First-principles data

4Hb-TaSe2 in P63/mmc | r2SCAN+rVV10 | layer exfoliation energy: 24.2 meV/Å^2 | non-dispersion part of the exfoliation energy: 5.7 meV/Å^2
V7S15 in P-1 | r2SCAN+rVV10 | layer exfoliation energy: 20.8 meV/Å^2
β-tellurium dioxide in Pbca | r2SCAN+D4 | layer exfoliation energy: 25.1 meV/Å^2 | non-dispersion part of the exfoliation energy: 12.6 meV/Å^2
NiPtTe4 in P2/m | r2SCAN+rVV10 | layer exfoliation energy: 32.4 meV/Å^2 | non-dispersion part of the exfoliation energy: 11.8 meV/Å^2
Pb2Bi2O4Se in I4/mmm, orbitals: Bi O Pb Se | r2SCAN+rVV10 | layer exfoliation energy: 24.8 meV/Å^2 | proportion of bismuth s states at the top of the valence band of a free-standing single layer: 0.00 % | monolayer VBM Bi(p) fraction: 0.00 % | proportion of oxygen s states at the top of the valence band of a free-standing single layer: 0.00 % | monolayer VBM O(p) fraction: 0.00 % | proportion of lead s states at the top of the valence band of a free-standing single layer: 0.00 %
NbMoTe3I in C2/m | r2SCAN+rVV10 | layer exfoliation energy: 19.8 meV/Å^2 | monolayer ionization potential: 4.83 eV | net sheet magnetisation of a free-standing layer: 0 μB per nm² | calculated band gap increase from bulk to freestanding monolayer: 0.00 eV | ΔE_vac across an isolated layer: 0.00 eV
Cr4O5F2 in P1 | r2SCAN+U+rVV10 | layer exfoliation energy: 19.8 meV/Å^2
Nb4S in P4/nmm | r2SCAN+D4 | layer exfoliation energy: 33.3 meV/Å^2 | non-dispersion part of the exfoliation energy: 13.4 meV/Å^2
Al7Cr3Te14 in P-3 | r2SCAN+rVV10 | layer exfoliation energy: 15.2 meV/Å^2
rhombohedral bismuth selenide | r2SCAN+rVV10 | layer exfoliation energy: 18.5 meV/Å^2 | non-dispersion part of the exfoliation energy: 4.2 meV/Å^2
rhombohedral Sb2Te3 in R-3m, orbitals: Sb Te | r2SCAN+D4 | layer exfoliation energy: 16.5 meV/Å^2 | proportion of antimony s states at the top of the valence band of a free-standing single layer: 17 % | monolayer VBM Sb(p) fraction: 1 % | proportion of tellurium s states at the top of the valence band of a free-standing single layer: 0.00 % | monolayer VBM Te(p) fraction: 80 % | Sb s contribution to the monolayer conduction band minimum: 2 %
Ti2PTeS in R3m | r2SCAN+D3 | layer exfoliation energy: 32.9 meV/Å^2 | non-dispersion part of the exfoliation energy: 6.5 meV/Å^2
orthorhombic palladium disulfide | r2SCAN+rVV10 | layer exfoliation energy: 26.3 meV/Å^2 | non-dispersion part of the exfoliation energy: 9.2 meV/Å^2
TiS5 in Cmcm | r2SCAN+D4 | layer exfoliation energy: 15.7 meV/Å^2
Ta3S2 in I4/mmm | r2SCAN+D4 | layer exfoliation energy: 26.3 meV/Å^2 | non-dispersion part of the exfoliation energy: 9.6 meV/Å^2
silver bismuth tetraiodide in P2/c | r2SCAN+D4 | layer exfoliation energy: 10.1 meV/Å^2
Hf2CI2 in P-3c1 | r2SCAN+rVV10 | layer exfoliation energy: 17.9 meV/Å^2
HfTaSe4 in P21/m | r2SCAN+rVV10 | layer exfoliation energy: 22.0 meV/Å^2
TaSeCl in Pmn21 | vdW-DF-cx | layer exfoliation energy: 18.9 meV/Å^2
InTe3 in Cmcm | r2SCAN+rVV10 | layer exfoliation energy: 24.8 meV/Å^2 | non-dispersion part of the exfoliation energy: 7.6 meV/Å^2
GaTeI in Pnnm | r2SCAN+D4 | layer exfoliation energy: 11.4 meV/Å^2
BaMg3GeBiI in P-3m1 | r2SCAN+rVV10 | layer exfoliation energy: 11.0 meV/Å^2 | monolayer ionization potential: 5.22 eV | net sheet magnetisation of a free-standing layer: 0 μB per nm² | calculated monolayer Eg,dir − Eg: 0.44 eV | calculated band gap increase from bulk to freestanding monolayer: 0.00 eV
TaMoTe3I in Pmna | r2SCAN+rVV10 | layer exfoliation energy: 22.3 meV/Å^2 | monolayer ionization potential: 4.67 eV | net sheet magnetisation of a free-standing layer: 0 μB per nm² | calculated monolayer Eg,dir − Eg: 0.09 eV | calculated band gap increase from bulk to freestanding monolayer: 0.36 eV
Co2Ta4Se13 in C2/m | r2SCAN+rVV10 | layer exfoliation energy: 20.9 meV/Å^2 | non-dispersion part of the exfoliation energy: 4 meV/Å^2
1T-vanadium diselenide | r2SCAN+rVV10 | layer exfoliation energy: 22.3 meV/Å^2
Ni(NO3)2·2H2O in P21/c | r2SCAN+U+rVV10 | layer exfoliation energy: 31.8 meV/Å^2
Bi2HgO4 in C2/m | r2SCAN+D4 | layer exfoliation energy: 31.1 meV/Å^2 | non-dispersion part of the exfoliation energy: 17.3 meV/Å^2
Ta2Se in P4/nmm | r2SCAN+D4 | layer exfoliation energy: 25.1 meV/Å^2 | non-dispersion part of the exfoliation energy: 9.2 meV/Å^2
GdSAt in Pmmn | r2SCAN+rVV10 | layer exfoliation energy: 12.8 meV/Å^2 | non-dispersion part of the exfoliation energy: 2.6 meV/Å^2
copper metasilicate in Pmma | r2SCAN+rVV10 | layer exfoliation energy: 36.2 meV/Å^2 | non-dispersion part of the exfoliation energy: 16.0 meV/Å^2
TaSe3 in P21/m | r2SCAN+rVV10 | layer exfoliation energy: 24.1 meV/Å^2 | non-dispersion part of the exfoliation energy: 5.5 meV/Å^2
TaNi5PoSe in Cmmm | r2SCAN+rVV10 | layer exfoliation energy: 34.6 meV/Å^2 | non-dispersion part of the exfoliation energy: 12.2 meV/Å^2